First-principles data

With DD-RSH-CAM, we obtain for a N atom occupying an O lattice site (NO) in CaGaO(BO₃) [Ccc2] (8d site (0.2, 0.36, 0.32)) a transition level above valence band (+3/+2) of 2.05 eV, a transition level below conduction band (+3/+2) of 6.30 eV, a transition level above valence band (0/-1) of 4.96 eV and a transition level below conduction band (0/-1) of 3.39 eV.

Calculations on a Zr atom occupying a Tm lattice site (ZrTm) in orthorhombic perovskite LaTmO₃ with HSE06 (remark: 4f levels left out) yield a transition level above valence band (+1/0) of 5.40 eV, a transition level below conduction band (+1/0) of 1.05 eV, a transition level above valence band (0/-2) of 5.55 eV, a transition level below conduction band (0/-2) of 0.90 eV, a transition level above valence band (-2/-3) of 5.79 eV and a transition level below conduction band (-2/-3) of 0.65 eV.